Computed values

ordered Sn$_{0.25}$Ge$_{0.25}$Si$_{0.5}$O$_{2}$ (space group Cmm2) (under uniaxial strain of -3% in the [100] direction) was studied in DFT-PBE, where its length of lattice vector a equals 6.019 Å, its b equals 6.327 Å, its unit-cell parameter c equals 5.876 Å, its density ρ equals 5.572 g/cm³, its mean NN distance equals 1.822 Å and its shortest Si–X distance (X in the first shell) equals 1.771 Å.
InO$_{3}$Sc (space group C2/m) was studied in DFT-PBE, where its length of lattice vector a equals 12.10 Å, its b equals 3.253 Å, its unit-cell parameter c equals 6.902 Å, its density ρ equals 5.283 g/cm³, its mean NN distance equals 2.070 Å and its β (conventional cell) equals 106.0 °.
ordered Ga$_{0.5}$Al$_{1.5}$O$_{3}$ (space group Cm) was studied in DFT-PBEsol, where its length of lattice vector a equals 11.82 Å, its b equals 3.057 Å, its unit-cell parameter c equals 5.294 Å, its density ρ equals 4.333 g/cm³, its mean NN distance equals 1.883 Å and its β (conventional cell) equals 98.60 °.
Within DFT-PBEsol, InGa3As4 (space group Amm2) is found to have a length of lattice vector a of 4.079 Å, a b of 8.174 Å, a unit-cell parameter c of 11.56 Å, a density ρ of 5.374 g/cm³ and a mean NN distance of 2.475 Å.